Calculated properties

Ga2BeGeN4 (P-42m), compare: mixture / RPBE against the same mixture relaxed again / RPBE formation energy with respect to the mixture of competing phases 32 meV atom⁻¹
L11 CoPt (R-3m), compare: mixture / RPBE against the same mixture relaxed again / RPBE formation energy with respect to the mixture of competing phases 63 meV atom⁻¹
Lu2LiKO4 (R3m), compare: mixture / RPBE against the same mixture relaxed again / RPBE formation energy with respect to the mixture of competing phases 31 meV atom⁻¹
PtAg3 (Pm-3m), compare: mixture / RPBE against the same mixture relaxed again / RPBE formation energy with respect to the mixture of competing phases 30 meV atom⁻¹